Simulation summary

With HSE06, we obtain for a S_Al center in a-Al2HfO5 (mean over sites) (remark: this method failed its lab check; a learned potential made the glass) a (3+/2+) thermodynamic transition level above the valence band edge of 3.71 eV, a (3+/2+) thermodynamic transition level below the conduction band edge of 2.02 eV, a (2+/+) thermodynamic transition level above the valence band edge of 0.85 eV, a (2+/+) thermodynamic transition level below the conduction band edge of 4.88 eV, a (+/0) thermodynamic transition level above the valence band edge of 3.77 eV and a (+/0) thermodynamic transition level below the conduction band edge of 1.96 eV.

With r2SCAN+rVV10, we obtain for a-Hf14.7Y8.5Al7.7Zr5.9O58.8N4.4 (remark: a learned potential made the glass; this method failed its lab check; its conductivities tend to be low) a vibrational thermal conductivity at 100 K in the Allen–Feldman model of 0.417 W/(m·K), a vibrational thermal conductivity at 150 K in the Allen–Feldman model of 0.587 W/(m·K), a vibrational thermal conductivity at 200 K in the Allen–Feldman model of 0.713 W/(m·K), a vibrational thermal conductivity at 250 K in the Allen–Feldman model of 0.805 W/(m·K), a vibrational thermal conductivity at 400 K in the Allen–Feldman model of 0.953 W/(m·K) and a vibrational thermal conductivity at 500 K in the Allen–Feldman model of 0.999 W/(m·K).